At the r2SCAN+rVV10 level, BaPtBi [C2/m] shows a L* value of 71, a CIE a* of -1, a b* value of 7 and a C* of 7. According to DFT-r2SCAN, Ca2Mg3Ir2Ga [Cm] has a cell volume per atom of 21.3 Å3/atom. At the DFT-r2SCAN level, Li2TcF6 [P-31m] shows a Tc 4d orbital occupancy per atom of 4.5, a DOS-weighted average of E − E_VBM over occupied Tc 4d states of -3.17 eV, a F 2p orbital occupancy per atom of 5.6 and a DOS-weighted average of E − E_VBM over occupied F 2p states of -4.04 eV. At the DFT-r2SCAN level, Zr3Zn2Ga4 [C2/m] shows an incompressibility of 121 GPa.